Calculated properties

At the transition-state theory on rev-vdW-DF2//r2SCAN+rVV10 level, the reaction H* + H* → H2(g) (recombinative desorption) at the two atoms of one dimer (Si-H and Si-H) on H-covered Si(001)-2×1, calculated in a cell of four dimers (A = 1.18 nm² per surface cell) (remark: r2SCAN+rVV10 missed its lab check on barriers) shows a log10 of the rate constant of crossing the barrier in s⁻¹ (400 °C) of -4.9, a log10 of the rate constant of crossing the barrier in s⁻¹ (600 °C) of -0.7, a log10 of the rate constant of crossing the barrier in s⁻¹ (800 °C) of 1.9 and a log10 of the rate constant of crossing the barrier in s⁻¹ (1000 °C) of 3.8.